Computed values

YGa4InN6 [P3m1, no. 156] (-1% (0001) biaxial strain) was studied in GLLB-SC, where its directionally averaged hole effective mass (harmonic mean) equals 0.748 m₀.
Within LDA, Al8Mn4Hf [I4/mmm, no. 139] is found to have a mean density of states in a window of roughly ±0.4 eV centred on EF of 0.676 states/eV per atom.
CuMnVF6 [P42nm] was studied in HSE06, where its maximum local spin moment equals 4.638 Bohr magnetons.
TiSnSe4 [Imma] (-1.5% biaxial strain in the (001) plane) was studied in PBEsol, where its lattice constant a equals 6.908 Å, its lattice parameter b equals 7.566 Å, its cell length c equals 10.86 Å, its mass density equals 5.645 g cm⁻³, its avg. NN distance rNN equals 2.579 Å and its distance from tin to the closest atom in its first coordination shell equals 2.688 Å.
Within PBEsol, NaMnAs [P4/nmm] (-1.2% biaxial strain in the (110) plane) (remark: doubtful: the gap is so narrow that the bands may be inverted) is found to have an electron band mass of 1.63 m₀.
HfSc4GeSi2O14 [Cm, no. 8] (in the In4HfGeSi2O14 lattice) was studied in HSE06, where its theoretical bandgap equals 6.12 eV.
Within B3LYP, tetragonal barium metatitanate [P4mm, no. 99] (-3% (100) biaxial strain) is found to have a theoretical bandgap of 3.55 eV. Measurements on BaTiO3 (P4mm) find a band gap of 3.2 eV (undoped).
Within PBEsol, ordered Sc0.5Al0.5N [Cm, no. 8] (uniaxially strained by -3% along [001]) is found to have a theoretical minimum vertical band gap of 1.985 eV.